Calculated properties

formula; case; theory; remark; result
regular-density glassy SiO2 (structure created by bond switching); one HCl molecule, most stable site in a single supercell, center 3.18 Å from the nearest unperturbed host atom, shortest guest–host distance d(H–O) = 1.93 Å; r²SCAN+rVV10; "not checked against measurements; the glass is a bond-switching model"; "solution energy (from the free gas, negative if bound) -0.45 eV; zero-point correction to the solution energy 0.05 eV"
baddeleyite-type HfO2; vacancy–C complex (V_O–C_O), at O sites with 4 Hf neighbors (average 2.20 Å) and 3 Hf neighbors (average 2.08 Å), spin moment 0 μB in the 0 charge state and 1 μB in the -1 charge state; DD-r²SCAN; "the host also self-traps holes; such values missed their lab check"; "vertical emission energy if radiative (hole capture at charge -1) 3.86 eV; vertical photoionization energy (hole release from charge 0) 6.04 eV"